DFT-r2SCAN run on Fe12Co2P7 in No. 174 finished: largest atomic magnetic moment = 2.43 Bohr magnetons, magnetic polarization J = 1.02 T, unsigned degree of spin polarisation at E_F = 58 %, energy of the lowest non-ferromagnetic order relative to the ferromagnetic state = 20 meV per magnetic atom